DFT results

Crystal	System	Theory	Remark	Electron affinity χ [eV]
Ge2Bi2Se5	2D form, in-plane ε_xx = ε_yy = +1%	HSE06 hybrid DFT	doubtful: the cell may not be fully relaxed	4.93
ordered GeSe0.5Te0.5	2D form, uniaxial ε = +3% along the shortest lattice translation	MS0	-	3.79
ordered In0.75Ga0.25Te	2D form	r2SCAN meta-GGA	doubtful	3.99
ordered SnSe0.5Te0.5	2D form, in-plane ε_xx = ε_yy = -2.4%	r²SCAN-L	-	3.40
MoSnS4	2D form, in-plane ε_xx = ε_yy = +1.6%	optPBE-vdW	-	6.01
ZrNI	2D form	HSE06 hybrid DFT	-	3.55
ordered W0.5Mo0.5O3	2D form, in-plane ε_xx = ε_yy = +0.8%	HSE12s	doubtful	6.57
InB3N2P2	2D form	DFT (PBEsol)	doubtful	4.06